Calculated properties

compound	symmetry	method	result
InZnPd	I4/mmm	r2SCAN	ε″ (interband, 3 eV) 11; ε″ (interband, 5 eV) 5.7
GaTi$_6$Ge	P$\bar{6}$m2	r2SCAN	ε″ (interband, 3 eV) 13; ε″ (interband, 5 eV) 8.2
Ni$_4$TmAs$_2$	P4$_2$/mnm	r2SCAN	ε″ (interband, 0.5 eV) 100; ε″ (interband, 0.75 eV) 58; ε″ (interband, 1 eV) 28; ε″ (interband, 1.25 eV) 24; ε″ (interband, 1.5 eV) 19; ε″ (interband, 2 eV) 14
InZn$_{16}$Sc$_2$	R3m	r2SCAN	ε″ (interband, 0.5 eV) 70; ε″ (interband, 0.75 eV) 61; ε″ (interband, 1 eV) 42; ε″ (interband, 1.25 eV) 34; ε″ (interband, 1.5 eV) 35; ε″ (interband, 2 eV) 32
SnRhSr	P4/nmm	r2SCAN+rVV10	ε″ (interband, 3 eV) 8.4; ε″ (interband, 5 eV) 3.4
V$_2$CaB$_6$	Immm	r2SCAN	ε″ (interband, 0.5 eV) 49; ε″ (interband, 0.75 eV) 33; ε″ (interband, 1 eV) 27; ε″ (interband, 1.25 eV) 27; ε″ (interband, 1.5 eV) 22; ε″ (interband, 2 eV) 16
In$_2$Pt$_5$Rh	Pbam	r2SCAN	ε″ (interband, 3 eV) 14; ε″ (interband, 5 eV) 6.5
Ga$_2$AgPd$_8$	C2/m	r2SCAN	ε″ (interband, 3 eV) 11; ε″ (interband, 5 eV) 5.6
Ir$_2$YGeSi	P4/nmm	r2SCAN	ε″ (interband, 3 eV) 11; ε″ (interband, 5 eV) 8.8
Ag5GaAl2	Pbam	r2SCAN	ε″ (interband, 3 eV) 7.4; ε″ (interband, 5 eV) 4.0
La2RhAu3Ga4	P-4m2	r2SCAN	ε″ (interband, 0.5 eV) 93; ε″ (interband, 0.75 eV) 53; ε″ (interband, 1 eV) 36; ε″ (interband, 1.25 eV) 25; ε″ (interband, 1.5 eV) 19; ε″ (interband, 2 eV) 18
ScHfSnC	P-3m1	r2SCAN	ε″ (interband, 0.5 eV) 28; ε″ (interband, 0.75 eV) 23; ε″ (interband, 1 eV) 21; ε″ (interband, 1.25 eV) 20; ε″ (interband, 1.5 eV) 19; ε″ (interband, 2 eV) 17